First-principles data

a-Si3N4 with 4.3 NH2/nm² and 4.3 NH/nm², reaction Mo(CO)6 → MoC6O6(NH2)* (in which the surface's Si-N bond parts, with what it took from the surface in brackets) at a full inhibitor layer of pivalic acid (bound by tBuCOOH + NH2* → C5H9O2* + NH3; 3.4 per nm²), less one molecule per cell,, 1.16 nm² cell by optB88-vdW//r2SCAN+rVV10 (remark: not checked against measurements; its edge-sharing tetrahedra may be unusually reactive; one patch of a glass that a learned potential made; the slab has a lower form) → E_TS relative to the separated reactants 1.62 eV, activation energy from the adsorbed state 2.43 eV, change in transition-state energy on inhibition, inhibited minus uninhibited, most favourable site on each surface 0.71 eV, reaction energy before product desorption, relative to the separated reactants 0.47 eV
a-Al2O3 slab with 7.2 surface OH per nm², reaction O-H* + MoO2Cl2 → O-MoO2Cl* + HCl at a full inhibitor layer of CF3COOH (bound by CF3COOH + OH* → C2O2F3* + H2O; 3.6 per nm²), 1.11 nm² cell by optB88-vdW//r2SCAN+rVV10 (remark: not checked against measurements; an unconfirmed saddle; one patch of a glass that a learned potential made; the slab has a lower form) → E_TS relative to the separated reactants 0.66 eV, activation energy from the adsorbed state 1.47 eV
silicon-rich hydrogenated amorphous silicon nitride (SiN:H) with 13% H (modelled as Si52N56H16), reaction Si-Si + H2O → Si-OH + H-Si of one molecule with one Si-Si bond, at one 2.37 Å bond picked for a low product, with the attacked Si bonded to 3 N and 1 Si, and the leaving Si to 3 N and 1 Si at angles of 98°, 98° and 117° to the bond by r2SCAN+rVV10 (remark: barely checked against measurements; the glass is a bond-switching model; probably about 0.2 eV too low, to judge by coupled cluster on molecules) → transition-state energy relative to the gas-phase molecule and pristine glass 2.26 eV, transition-state energy above the molecule's lowest state beside the bond 1.84 eV
SiOCH model surface of methylated a-SiO2 (2.8 Si-CH3/nm², 1.4 OH/nm²), reaction [CHO2]* + Ru(EtCp)2 → EtCp* + [CHO2]Ru(EtCp) (Ru(EtCp)2 = bis(ethylcyclopentadienyl)ruthenium) at a full inhibitor layer of HCOOH (bound by HCOOH + OH* → CHO2* + H2O; 1.4 per nm²), less one molecule per cell,, 1.45 nm² cell by r2SCAN+rVV10 (remark: not checked against measurements; from a constrained structure, not a true saddle; one patch of a glass that a learned potential made; the slab may have a lower form) → E_TS relative to the separated reactants 2.89 eV, activation energy from the adsorbed state 3.55 eV
a-HfO2 slab with 6.7 surface OH per nm², reaction O-H* + HfCp(NMe2)3 → O-Hf(C5H5)(NMe2)2* + HNMe2 (HfCp(NMe2)3 = (cyclopentadienyl)tris(dimethylamido)hafnium) at a full inhibitor layer of butanoic acid (bound by nPrCOOH + OH* → C4H7O2* + H2O; 5.0 per nm²), 1.19 nm² cell by rev-vdW-DF2//r2SCAN+rVV10 (remark: not checked against measurements; from a constrained structure, not a true saddle; one patch of a glass that a learned potential made) → E_TS relative to the separated reactants 8.36 eV, activation energy from the adsorbed state 9.01 eV, change in transition-state energy on inhibition, inhibited minus uninhibited, most favourable site on each surface 9.76 eV
bare ruthenium(0001), reaction Ru(dmbd)(CO)3 → Ru(dmbd)(CO)2* + CO* (Ru(dmbd)(CO)3 = tricarbonyl(2,3-dimethylbutadiene)ruthenium) at a full inhibitor layer of acetic acid (bound by AcOH → C2H3O2* + ½ H2; 7.6 per nm²), 1.57 nm² cell by r2SCAN+rVV10 (remark: not checked against measurements; a surface atom is drawn up, over an unknown barrier; other bonds change too; the inhibitors move aside, over an unknown barrier; the top may be a constrained point on the way into the layer) → E_TS relative to the separated reactants 5.07 eV
clean (100) surface of TiN, reaction [C2H5O]* + MoO2Cl2 → Cl* + [C2H5O]MoO2Cl at a full inhibitor layer of ethanol (bound by EtOH → C2H5O* + ½ H2; 6.7 per nm²), 1.78 nm² cell by optB88-vdW//r2SCAN+rVV10 (remark: not checked against measurements) → E_TS relative to the separated reactants 0.98 eV, reaction energy before product desorption, relative to the separated reactants 0.57 eV, reaction energy between isolated reactants and isolated products 0.80 eV
bare tungsten(110), reaction HfCp(NMe2)3 → C11H22HfN3* + H* (by C-H scission; HfCp(NMe2)3 = (cyclopentadienyl)tris(dimethylamido)hafnium) at a full inhibitor layer of methanethiol (bound by MeSH → CH3S* + ½ H2; 8.1 per nm²), 1.48 nm² cell by optB88-vdW//r2SCAN+rVV10 (remark: not checked against measurements) → E_TS relative to the separated reactants 2.99 eV, activation energy from the adsorbed state 3.89 eV, change in transition-state energy on inhibition, inhibited minus uninhibited, most favourable site on each surface 5.51 eV
bare molybdenum(110), reaction [C5H14NSi]* + Mo(NMe2)4 → NMe2* + [C5H14NSi]Mo(NMe2)3* (Mo(NMe2)4 = tetrakis(dimethylamido)molybdenum) at a full inhibitor layer of (dimethylamino)trimethylsilane (bound by SiMe3(NMe2) → SiC5H14N* + ½ H2; 2.0 per nm²), 1.54 nm² cell by r2SCAN+rVV10 (remark: not checked against measurements; an unconfirmed saddle) → E_TS relative to the separated reactants 1.18 eV, activation energy from the adsorbed state 1.81 eV
bare copper(111), reaction [C4H9S]* + Hf(OiPr)4 → OiPr* + [C4H9S]Hf(OiPr)3 (Hf(OiPr)4 = tetraisopropoxohafnium) at a full inhibitor layer of butanethiol (bound by BuSH → C4H9S* + ½ H2; 6.1 per nm²), less one molecule per cell,, 1.48 nm² cell by optB88-vdW//r2SCAN+rVV10 (remark: not checked against measurements; a higher saddle may lie on the way; a surface atom is drawn up, over an unknown barrier; an inhibitor lifts off the surface, over an unknown barrier; from a constrained structure, not a true saddle; the true top may be higher) → E_TS relative to the separated reactants 1.36 eV, activation energy from the adsorbed state 2.62 eV
monoclinic ZrO2(-111), hydroxylated (4.5 bridging OH per nm²), reaction Hf(MeCp)2Me(OMe) → Hf(MeCp)2(OMe)* + Me* (Hf(MeCp)2Me(OMe) = methoxo(methyl)bis(methylcyclopentadienyl)hafnium), 1.33 nm² cell by ωB97M-V//r2SCAN+rVV10 (remark: r2SCAN+rVV10 missed its lab check on barriers) → E_TS relative to the separated reactants -0.71 eV